GaScO3 in No. 155; MACE-MPA-0 (machine-learned potential) (remark: without LO-TO splitting); highest zone-center phonon 628 cm-1